{"compound": "Re4 cluster adsorbed on graphene", "system": "energetically preferred 3D or upright adsorption geometry", "method": "r2SCAN+rVV10", "d_min(Re-Re) in the cluster [Å]": 2.35, "min. distance to a surface carbon atom [Å]": 2.22, "overall charge state of the cluster from Bader charge analysis [e]": 1.43, "sum of the Hirshfeld spin moments of the cluster atoms [μ_B]": 2.2, "adhesion energy relative to the free cluster frozen in its supported geometry (positive = bound) [eV]": 3.90}